Calculations on BiSb5 (space group Cc, No. 9) with r2SCAN+rVV10 yield a Bader partial charge averaged over Bi sites of 0.20 e and a Bader partial charge averaged over Sb sites of -0.04 e.
Calculations on HfPd8Sn2 (space group C2/m, No. 12) with r2SCAN yield an ωp of 3.48 eV, a square root of the mean-square Fermi velocity of 4.04 ×10⁵ m/s, a product of electrical resistivity ρ and carrier mean free path λ of 18.1 ×10⁻¹⁶ Ω m², an ωp,min of 3.12 eV, a largest principal value of ωp of 3.75 eV and a ρλ product along the best axis of 15.1 ×10⁻¹⁶ Ω m².
With HSE06, we obtain for Bi2Ca3Pt (space group Pnma, No. 62) a computed Eg of 0.2 eV.
Calculations on CCaO5Te (space group Pbca, No. 61) with r2SCAN yield an EFG Vzz (Ca) of 1.80 ×10²¹ V/m², a quadrupole asymmetry parameter for calcium of 0.67, an absolute value of the nuclear quadrupole coupling constant of calcium of 1.78 MHz, a highest Ca NQR frequency of 0.363 MHz, an EFG Vzz (C) of 2.99 ×10²¹ V/m² and a quadrupole asymmetry parameter for carbon of 0.24.
With r2SCAN, we obtain for CuRh2Zn (space group Cm, No. 8) a reflectivity at 450 nm of 61 %, a reflectivity at 550 nm of 64 %, a reflectivity at 633 nm of 62 % and a reflectivity at 650 nm of 62 %.
Calculations on As2Sr2Zn (space group Cmc2_1, No. 36) with r2SCAN+rVV10 shifted to the HSE06 gap yield a zero-frequency electronic refractive index of 2.99, an ε∞ of 8.95, an optical constant n at 589 nm of 3.52, a double refraction at long wavelengths of 0.025, a Δn at 589 nm of 0.164 and a photon energy hν at the 1 per micron onset of direct absorption of 1.40 eV.
Calculations on B3Ba5BrO9 (space group C222_1, No. 20) with r2SCAN yield an n-type DOS effective mass of 0.60 mₑ, an effective conduction band density of states (300 K) of 1.2e+19 per cm³, an energy of the next conduction band above the lowest one of 0.53 eV, a hole eff. mass of 4.6 mₑ, a DOS effective mass m*_DOS (holes) of 4.6 mₑ and a 300 K effective density of valence-band states NV of 2.5e+20 per cm³.
Calculations on AuInLi2 (space group F-43m, No. 216) with r2SCAN yield an ωp of 7.60 eV, a square root of the mean-square Fermi velocity of 11.3 ×10⁵ m/s and a product of electrical resistivity ρ and carrier mean free path λ of 9.82 ×10⁻¹⁶ Ω m².
Calculations on Ag2BiIn2 (space group P4/mbm, No. 127) with r2SCAN yield a second-order elastic constant C11 of 77.5 GPa, a second-order elastic constant C12 of 62.8 GPa, a second-order elastic constant C13 of 51.1 GPa, a second-order elastic constant C33 of 60.3 GPa, a second-order elastic constant C44 of 7.2 GPa and a second-order elastic constant C66 of 20.7 GPa.
Calculations on Ba5F2N4Ti (space group Amm2, No. 38) with r2SCAN yield an EFG Vzz (Ti) of -0.32 ×10²¹ V/m², a quadrupole asymmetry parameter for titanium of 0.71, an absolute value of the nuclear quadrupole coupling constant of titanium of 1.92 MHz, a highest Ti NQR frequency of 0.389 MHz, an EFG Vzz (F) of 0.37 ×10²¹ V/m² and a quadrupole asymmetry parameter for fluorine of 0.67.
Calculations on G-type cerium disilicate with r2SCAN+U yield a bulk-to-shear modulus ratio of 2.44, a speed of longitudinal sound waves of 5.30 km/s, a speed of sound (transverse waves) of 2.73 km/s, an average sound speed v_avg of 3.06 km/s, a T_Debye of 376 K and a minimum lattice thermal conductivity of 1.0 W/m-K.
With r2SCAN+rVV10, we obtain for Br2Cs7H2Sb (space group Imm2, No. 44) an n-type DOS effective mass of 0.44 mₑ, an effective conduction band density of states (300 K) of 7.3e+18 per cm³, an energy of the next conduction band above the lowest one of 0.54 eV, a hole eff. mass of 1.6 mₑ, a DOS effective mass m*_DOS (holes) of 2.3 mₑ and a 300 K effective density of valence-band states NV of 8.8e+19 per cm³.
With r2SCAN+rVV10, we obtain for CsRbSeSnTe2 (space group C2/m, No. 12) an occupied Se 4p band centre relative to the VBM of -1.28 eV.
With r2SCAN, we obtain for BiIn2Mg4 (space group Cmcm, No. 63) a worst-axis ρ0λ of 28.1 ×10⁻¹⁶ Ω m².
Calculations on AsCeNTc (space group P4/nmm, No. 129) with r2SCAN yield a shortest Ce–N distance of 2.28 Å and a shortest Tc–As distance of 2.50 Å.
Calculations on As4Cu2GeSn (space group I-4, No. 82) with r2SCAN yield an interband part of Im ε(ω) at a photon energy of 3 eV of 8.6 and an interband part of Im ε(ω) at a photon energy of 5 eV of 9.4.
Calculations on Na3B5O9·H2O (space group Pca2_1, No. 29) with r2SCAN yield a first-order pressure coefficient of the electronic gap of 92.7 meV/GPa, a computed band gap volume deformation potential of -6.70 eV, a computed V(∂Eg^dir/∂V) of -6.70 eV and a B of 72.3 GPa.
With r2SCAN, we obtain for ErGe2Ni (space group Immm, No. 71) an ωp of 3.99 eV, a square root of the mean-square Fermi velocity of 5.41 ×10⁵ m/s, a product of electrical resistivity ρ and carrier mean free path λ of 17.9 ×10⁻¹⁶ Ω m², an ωp,min of 2.85 eV, a largest principal value of ωp of 4.58 eV and a ρλ product along the best axis of 13.8 ×10⁻¹⁶ Ω m².
Calculations on HfNi8 (space group I4/mmm, No. 139) with r2SCAN yield a relative change in magnetic moment per unit volumetric strain, (dM/M)/(dV/V) of 1.71 and a B of 203 GPa.
Calculations on MoNi2Pt5 (space group Pbam) with r2SCAN yield a Bader partial charge averaged over Mo sites of 1.21 e, a Bader partial charge averaged over Ni sites of 0.33 e and a Bader partial charge averaged over Pt sites of -0.37 e.
Calculations on Sc5CuGa4 (space group P4/mmm) with r2SCAN yield a shortest Sc–Cu distance of 2.79 Å and a shortest Sc–Ga distance of 2.88 Å.
Calculations on Ru5VZr4 (space group P4/mmm, No. 123) with r2SCAN yield a mean Bader atomic volume of zirconium of 12.8 Å^3, a mean Bader atomic volume of vanadium of 10.5 Å^3 and a mean Bader atomic volume of ruthenium of 20.8 Å^3.
With r2SCAN+rVV10, we obtain for SrOs2O8 (space group C2/m) a density of electronic states at εF of 0.47 per eV per atom.
Calculations on ErAlTeO6 (space group P-31c) with r2SCAN shifted to the HSE06 gap (remark: 4f levels left out) yield a photon energy hν at the 1 per micron onset of direct absorption of 5.87 eV, a computed excess of the optical onset over the energy gap of 0.30 eV, a photon energy hν at the 10 per micron onset of direct absorption of 6.18 eV, a coefficient of direct absorption for 589 nm light of 0.00 per μm and an ideal solar cell efficiency η (thickness L = 0.5 μm, direct absorption) of 0.0 %.
Calculations on Ba3PtSr6 (space group R-3m, No. 166) with r2SCAN yield a mean atomic volume of 55 Å³ per atom.
Calculations on LaPd4Sn3Sr2 (space group P-4m2, No. 115) with r2SCAN yield a mean Bader atomic volume of strontium of 20.6 Å^3, a mean Bader atomic volume of lanthanum of 23.5 Å^3, a mean Bader atomic volume of palladium of 26.1 Å^3 and a mean Bader atomic volume of tin of 26.7 Å^3.
Calculations on Rb2S5Si2 (space group C2/c, No. 15) with r2SCAN+rVV10 yield a Bader partial charge averaged over Rb sites of 0.84 e, a Bader partial charge averaged over Si sites of 2.69 e and a Bader partial charge averaged over S sites of -1.41 e.
Calculations on Ba6P3S (space group P2_1/c, No. 14) with r2SCAN+rVV10 yield a shortest Ba–S distance of 3.06 Å and a shortest Ba–P distance of 3.08 Å.
With r2SCAN+rVV10, we obtain for Cl6LaNaPb (space group P-31c, No. 163) a shortest Na–Cl distance of 2.76 Å, a shortest La–Cl distance of 2.79 Å and a shortest Pb–Cl distance of 2.89 Å.
With r2SCAN+rVV10, we obtain for Er4I5 (space group C2/m, No. 12) a shortest Er–I distance of 3.06 Å.
Calculations on NbPdPtTa (space group P4mm, No. 99) with r2SCAN yield an absolute value of the nuclear quadrupole coupling constant of niobium of 10.6 MHz, a highest Nb NQR frequency of 1.77 MHz, an EFG Vzz (Pd) of -6.26 ×10²¹ V/m², a quadrupole asymmetry parameter for palladium of 0.00, an absolute value of the nuclear quadrupole coupling constant of palladium of 99.9 MHz and a highest Pd NQR frequency of 30.0 MHz.
With HSE06, we obtain for BaCuTe3Y (space group Cmcm, No. 63) a computed Eg of 1.2 eV.